Within PBEsol ΔSCF on r2SCAN+rVV10 geometries, a surface Al atom (bonded to F and 3 N; 1.7 Å below the adsorbate-free surface's top heavy atom) beside intact adsorbed GaMe3 on AlN(0001) with 3/4 ML of F (1 ML = one per top-layer Al atom) (areal coverage of 1.00 per square nanometer) (remark: its lab check passed, but had no case like this; the slab has an unscreened polarization field; the slab's own field lowers the top's lines by roughly 0.55 eV against the substrate's; at best metastable, as a reacted form is lower; a bond of the surface opens) is found to have a ΔBE(Al 2p3/2) vs. the substrate peak of -0.44 eV.
An Al atom (bonded to 3 N, and to 3 O of the surface) of intact adsorbed Al(NMe2)3 on bare alpha-Al2O3 (0001) (areal coverage of 0.73 per square nanometer) was studied in r2SCAN ΔSCF on r2SCAN+rVV10 geometries (remark: its lab check passed, but had no case like this; partly dissociated, with a bond stretched by over 18%), where its ΔBE(Al 2p3/2) vs. the substrate peak equals 1.11 eV, its initial-state term of ΔEB(Al 2p3/2) relative to the substrate line equals 1.28 eV and its relaxation contribution to the Al 2p3/2 chemical shift with respect to the substrate peak equals -0.17 eV.